Computed values

Q: What does DD-r²SCAN give for Zn at the Al position adjacent to Zr at the Al position in corundum (Al2O3) (lowest formation energy configuration for each q) (remark: not checked against measurements)?
A: The relaxation volume (charge -1, Fermi level at the valence band top) is 17.9 Å³ and the relaxation volume (charge -1, Fermi level at the conduction band bottom) is 9.8 Å³.